DFT results

Crystal, Symmetry, System, lab value, Functional, Debye temperature from elastic wave velocities [K]
W2SiC, P4/mmm, on the lattice of Ta2SiC, -, PBE, 309.5
ordered Sn0.25Si0.75O2, "C2, monoclinic", -, -, PBE, 365.5
LiAlS2, R-3m, -, -, optB88-vdW, 569.8
GaAlBa, "P-6m2, hexagonal", -, -, vdW-DF2, 244.2
Al3NP2, "I-4m2, tetragonal", -, -, PBE, 603.8
AlGaN2, P3m1, -, -, LDA, 739.0
α-PbO2-type germanium dioxide, -, -, "GeO2 (tetragonal, P42/mnm): Debye temperature 870 K", PBEsol, 727.8
AuCuSn2, P-3m1, -, -, PBE, 200.1